Q: What does PBEsol give for KLaIn2Cl6 (R3) (remark: doubtful)?
A: The average electron effective mass is 6.14 m₀.

Task: estimate the LDA result for C6H2B2Cl2O4 (P-1) (at 6 GPa).
Answer: average electron effective mass 1.14 m₀

Task: estimate the r2SCAN result for LiIn5S4Se4 (P-42m).
Answer: average electron effective mass 0.19 m₀

Task: estimate the PBEsol result for CsNaMg2P2 (cesium sodium magnesium phosphide) (P4mm).
Answer: average electron effective mass 0.19 m₀